Calculated properties

formula  case  functional  remark  result
the reaction CCN* → CN* + C* on Al-terminated θ-CuAl2(001)  -  harmonic transition-state theory on rev-vdW-DF2  this method missed its lab check on barriers; the surface itself rearranges  decadic logarithm of the forward rate coefficient in s⁻¹ at 200 °C -7.2; decadic logarithm of the forward rate coefficient in s⁻¹ at 300 °C -3.7; decadic logarithm of the forward rate coefficient in s⁻¹ at 400 °C -1.2
Σ5 (430)/(100)[001] asymmetric tilt grain boundary in CsCl-type IrAl  -  PBEsol  not checked against measurements  E_GB 1.488 J m⁻²
amorphous SiO2 with 4.1 OH per nm²  reaction O-SiHCl2* + H2O → O-SiHCl(OH)* + HCl (co-reactant's ligand exchange; following O-H* + SiHCl3 → O-SiHCl2* + HCl; the grafted Si is bonded to one O of the surface), 1.45 nm² cell  transition-state theory on ωB97M-V//r2SCAN+rVV10  r2SCAN+rVV10 missed its lab check on barriers; one patch of a glass that a learned potential made  lg(k/s⁻¹), adsorbed state → TS, at 300 °C 5.9; lg(k/s⁻¹), adsorbed state → TS, at 400 °C 6.7
AlN (wurtzite), Zn content 25% and V content 12.5% of cation sites  zero pressure, single Al₃₀Zn₁₂V₆N₄₈ SQS realization, lowest switching path found with all atoms free to move independently, 48 f.u.  PBEsol  not checked against measurements  ferroelectric switching barrier 65.2 meV per formula unit